1. Cd3Be3S2Se4 (#156): PET-OMat-S (machine-learned potential) C44 21.81 GPa, Poisson's ratio from the Hill-averaged bulk and shear moduli 0.319, longitudinal acoustic velocity (polycrystalline average) 4.337 km/s, polycrystalline shear wave velocity 2.236 km/s, Debye temperature from elastic constants 265.4 K
2. CuHfAs2 (R-3m): SevenNet-l3i5 (machine-learned potential) (remark: doubtful: it relaxed to a cell whose proportions differ from the given one's by over 8%) C44 41.62 GPa, Poisson's ratio from the Hill-averaged bulk and shear moduli 0.382, longitudinal acoustic velocity (polycrystalline average) 3.948 km/s, polycrystalline shear wave velocity 1.724 km/s, Debye temperature from elastic constants 220.1 K
3. TiRh4Al3 (I4/mmm): MACE-MPA-0 (machine-learned potential) C44 100.8 GPa, Poisson's ratio from the Hill-averaged bulk and shear moduli 0.330, longitudinal acoustic velocity (polycrystalline average) 6.160 km/s, polycrystalline shear wave velocity 3.103 km/s, Debye temperature from elastic constants 431.1 K
4. Ba2GeSiN4 (#82): MACE-MPA-0+D3(BJ) (machine-learned potential) C44 50.98 GPa, Poisson's ratio from the Hill-averaged bulk and shear moduli 0.316, longitudinal acoustic velocity (polycrystalline average) 5.461 km/s, polycrystalline shear wave velocity 2.831 km/s, Debye temperature from elastic constants 382.7 K
5. SnPbSi6 (#111): GGA-PBEsol C44 51.31 GPa, Poisson's ratio from the Hill-averaged bulk and shear moduli 0.257, longitudinal acoustic velocity (polycrystalline average) 5.418 km/s, polycrystalline shear wave velocity 3.100 km/s, Debye temperature from elastic constants 357.2 K
6. Mg3Cd2HgSe6 (#156): PET-MAD-S 1.6 (machine-learned potential) C44 15.10 GPa, Poisson's ratio from the Hill-averaged bulk and shear moduli 0.342, longitudinal acoustic velocity (polycrystalline average) 3.812 km/s, polycrystalline shear wave velocity 1.866 km/s, Debye temperature from elastic constants 206.2 K
7. Ta2MnRu (#225): HSE C44 121.5 GPa, Poisson's ratio from the Hill-averaged bulk and shear moduli 0.284, longitudinal acoustic velocity (polycrystalline average) 5.582 km/s, polycrystalline shear wave velocity 3.066 km/s, Debye temperature from elastic constants 413.5 K
8. Zn2OS (#122): MACE-MPA-0 (machine-learned potential) C44 51.62 GPa, Poisson's ratio from the Hill-averaged bulk and shear moduli 0.329, longitudinal acoustic velocity (polycrystalline average) 5.260 km/s, polycrystalline shear wave velocity 2.657 km/s, Debye temperature from elastic constants 353.5 K
9. Y3Fe2Cd (P4/mmm): PET-OMat-S (machine-learned potential) C44 22.22 GPa, Poisson's ratio from the Hill-averaged bulk and shear moduli 0.284, longitudinal acoustic velocity (polycrystalline average) 3.547 km/s, polycrystalline shear wave velocity 1.949 km/s, Debye temperature from elastic constants 232.6 K
10. RbMgAs (#129): PET-OMat-S (machine-learned potential) C44 11.45 GPa, Poisson's ratio from the Hill-averaged bulk and shear moduli 0.218, longitudinal acoustic velocity (polycrystalline average) 3.508 km/s, polycrystalline shear wave velocity 2.105 km/s, Debye temperature from elastic constants 224.1 K
11. Sr2Ge (#225): AM05 C44 11.00 GPa, Poisson's ratio from the Hill-averaged bulk and shear moduli 0.267, longitudinal acoustic velocity (polycrystalline average) 3.685 km/s, polycrystalline shear wave velocity 2.077 km/s, Debye temperature from elastic constants 207.3 K
12. Ir4NbV3 (I4/mmm): SevenNet-0 (machine-learned potential) C44 67.91 GPa, Poisson's ratio from the Hill-averaged bulk and shear moduli 0.422, longitudinal acoustic velocity (polycrystalline average) 4.785 km/s, polycrystalline shear wave velocity 1.754 km/s, Debye temperature from elastic constants 242.6 K
13. MgAg2GeS4 (I-42m): PET-OMAD-S (machine-learned potential) C44 24.85 GPa, Poisson's ratio from the Hill-averaged bulk and shear moduli 0.373, longitudinal acoustic velocity (polycrystalline average) 4.534 km/s, polycrystalline shear wave velocity 2.038 km/s, Debye temperature from elastic constants 245.1 K
14. Ti4VMo3C4 (#160): PET-MAD-S 1.6 (machine-learned potential) (remark: doubtful: the cell is unstable against strain in DFT) C44 58.45 GPa, Poisson's ratio from the Hill-averaged bulk and shear moduli 0.327, longitudinal acoustic velocity (polycrystalline average) 6.817 km/s, polycrystalline shear wave velocity 3.458 km/s, Debye temperature from elastic constants 498.4 K
15. Rh2PtCuAl4 (#166): PET-OMat-S (machine-learned potential) C44 40.47 GPa, Poisson's ratio from the Hill-averaged bulk and shear moduli 0.368, longitudinal acoustic velocity (polycrystalline average) 5.214 km/s, polycrystalline shear wave velocity 2.380 km/s, Debye temperature from elastic constants 333.3 K
16. chalcopyrite AgTlSe2: PET-MAD-S 1.6 (machine-learned potential) C44 17.56 GPa, Poisson's ratio from the Hill-averaged bulk and shear moduli 0.390, longitudinal acoustic velocity (polycrystalline average) 3.031 km/s, polycrystalline shear wave velocity 1.289 km/s, Debye temperature from elastic constants 141.1 K
17. HfNb2Mo (P4/mmm): PET-OMAD-S (machine-learned potential) C44 36.64 GPa, Poisson's ratio from the Hill-averaged bulk and shear moduli 0.362, longitudinal acoustic velocity (polycrystalline average) 4.309 km/s, polycrystalline shear wave velocity 2.004 km/s, Debye temperature from elastic constants 257.4 K
18. La2Y2Sn2O (#139): SevenNet-l3i5 (machine-learned potential) C44 13.26 GPa, Poisson's ratio from the Hill-averaged bulk and shear moduli 0.367, longitudinal acoustic velocity (polycrystalline average) 4.037 km/s, polycrystalline shear wave velocity 1.852 km/s, Debye temperature from elastic constants 207.2 K
19. HgLaScCd (#216): HSE C44 32.39 GPa, Poisson's ratio from the Hill-averaged bulk and shear moduli 0.317, longitudinal acoustic velocity (polycrystalline average) 3.495 km/s, polycrystalline shear wave velocity 1.811 km/s, Debye temperature from elastic constants 202.9 K
20. Ru5Cu3 (#187): PET-OMAD-S (machine-learned potential) C44 88.15 GPa, Poisson's ratio from the Hill-averaged bulk and shear moduli 0.288, longitudinal acoustic velocity (polycrystalline average) 5.846 km/s, polycrystalline shear wave velocity 3.189 km/s, Debye temperature from elastic constants 452.5 K
21. Sc2Rh3Ge (#166): MACE-MPA-0 (machine-learned potential) C44 35.43 GPa, Poisson's ratio from the Hill-averaged bulk and shear moduli 0.334, longitudinal acoustic velocity (polycrystalline average) 5.252 km/s, polycrystalline shear wave velocity 2.619 km/s, Debye temperature from elastic constants 342.8 K
22. Ba4Te3O (#221): HSE C44 14.27 GPa, Poisson's ratio from the Hill-averaged bulk and shear moduli 0.250, longitudinal acoustic velocity (polycrystalline average) 3.470 km/s, polycrystalline shear wave velocity 2.003 km/s, Debye temperature from elastic constants 194.3 K
23. Pb2SbI (#166): GGA-PBEsol C44 26.86 GPa, Poisson's ratio from the Hill-averaged bulk and shear moduli 0.283, longitudinal acoustic velocity (polycrystalline average) 2.754 km/s, polycrystalline shear wave velocity 1.514 km/s, Debye temperature from elastic constants 154.0 K
24. NaAlS2 (#160): PET-MAD-S 1.6 (machine-learned potential) C44 21.55 GPa, Poisson's ratio from the Hill-averaged bulk and shear moduli 0.259, longitudinal acoustic velocity (polycrystalline average) 6.502 km/s, polycrystalline shear wave velocity 3.709 km/s, Debye temperature from elastic constants 466.8 K